Simulation summary

formula  symmetry  theory  computed VBM–CBM gap [eV]
GdY2N3  P-3m1  LDA  0.00